Simulation summary

compound & case & functional & remark & anisotropic component (A∥ − A_iso)/2 of the ⁹¹Zr hyperfine tensor [MHz] \\
\hline
monoclinic ZrO2 & F_O-Cl_O complex, charge -1, spin 1/2, on the O site with 3 Zr at a mean 2.09 Å and the O site with 3 Zr at a mean 2.09 Å, about C1 symmetry, nucleus: Zr with 7 O at 2.06 to 2.29 Å, 3.26 Å from the atom with the most spin & DD-PBE0 on HSE06 geometries & hardly checked against measurements for such a metal; this charge is never the stable one; the orbital term is left out, and may be large; the isotropic part lacks core polarization & -2.32 \\